Q: What does PBEsol ΔSCF on r2SCAN+rVV10 geometries give for an O atom (in C4H12NO3Si; bonded to O and C; accepting an H bond from O) of the adsorbed product of the step O-SiH2(NEt2)* + O3 → O-SiH2(NEtCHMe-OOOH)* (earlier: SiH2(NEt2)2 binds at O-H and loses NEt2 as HNEt2) on α-cristobalite SiO2(101) with 4.9 single silanols per nm² (coverage 0.61 per nm²) (remark: its lab check passed, but had no case like this; the product may have lower forms; less sure, as electrons probably drifted into a level that the hole pulls down)?
A: The core-level O 1s binding energy (from the vacuum level of the adsorbate-free surface, calibrated to one measured line) is 539.06 eV and the core-level O 1s binding-energy shift (relative to the substrate's own line) is 1.12 eV.

Task: estimate the HSE06 ΔSCF on r2SCAN+rVV10 geometries result for a surface O atom (bonded to H and 2 Al, and to Ni of the adsorbate; donating 2 H bonds to O; level with the adsorbate-free surface's top heavy atom; one of 2 alike) beside the adsorbed product of the step O-H* + NiCp2 → O-Ni(C5H5)* + CpH on hydroxylated α-Al2O3(0001) surface with 15.3 bridging OH groups per nm² (areal coverage of 0.73 per square nanometer) (remark: its lab check passed, but had no case like this; the product may have lower forms).
Answer: core-level O 1s binding energy (from the vacuum level of the adsorbate-free surface, calibrated to one measured line) 535.50 eV and core-level O 1s binding-energy shift (relative to the substrate's own line) 1.34 eV

Task: estimate the r2SCAN ΔSCF on r2SCAN+rVV10 geometries result for a surface O atom (bonded to 2 Zr, and to Hf of the adsorbate; 0.7 Å below the adsorbate-free surface's top heavy atom; one of 2 alike) beside the adsorbed product of the step O-Hf(NMe2)3* + H2O → O-Hf(NMe2)2(OH)* + HNMe2 (earlier: Hf(NMe2)4 binds at O-H and loses NMe2 as HNMe2) on hydroxylated m-ZrO2(001) slab with 7.5 bridge-bonded OH per nm² of surface (areal coverage of 0.93 per square nanometer) (remark: its lab check passed, but had no case like this; the product may have lower forms).
Answer: core-level O 1s binding energy (from the vacuum level of the adsorbate-free surface, calibrated to one measured line) 534.65 eV, core-level O 1s binding-energy shift (relative to the substrate's own line) -0.37 eV, initial-state part of the O 1s shift (relative to the substrate's own line) -0.48 eV and final-state (screening) part of the O 1s shift (relative to the substrate's own line) 0.11 eV

Task: estimate the r2SCAN ΔSCF on r2SCAN+rVV10 geometries result for a surface O atom (bonded to H and Zn, and to In of the adsorbate; donating an H bond to O; 0.6 Å above the adsorbate-free surface's top heavy atom) beside the adsorbed product of the step O-H* + In(NMe2)3 → O-In(NMe2)2* + HNMe2 on hydroxylated wurtzite ZnO(0001), with 5.6 bridging OH per nm² (coverage 0.92 per nm²) (remark: its lab check passed, but had no case like this; the slab has an unscreened polarization field; the slab's own field lowers the top's lines by roughly 0.2 eV against the substrate's; the product may have lower forms).
Answer: core-level O 1s binding energy (from the vacuum level of the adsorbate-free surface, calibrated to one measured line) 534.11 eV, core-level O 1s binding-energy shift (relative to the substrate's own line) 0.83 eV and initial-state part of the O 1s shift (relative to the substrate's own line) -0.10 eV

Q: What does PBEsol ΔSCF on r2SCAN+rVV10 geometries give for a surface O atom (bonded to 2 Hf, and to Si of the adsorbate; 0.1 Å above the adsorbate-free surface's top heavy atom) beside the adsorbed product of the step SiH(NMe2)3 → SiH(NMe2)2* + NMe2* on pristine (-111) facet of m-HfO2 (areal coverage of 0.76 per square nanometer) (remark: its lab check passed, but had no case like this; the product may have lower forms)?
A: The core-level O 1s binding energy (from the vacuum level of the adsorbate-free surface, calibrated to one measured line) is 536.72 eV and the core-level O 1s binding-energy shift (relative to the substrate's own line) is 1.07 eV.